TeSe (010) surface in P1, no. 1 | r²SCAN+rVV10 | surface formation energy 0.22 J m-2
intermetallic Ti$_4$Sn (112) surface in P2$_1$/m, no. 11 | r²SCAN | surface formation energy 1.73 J m-2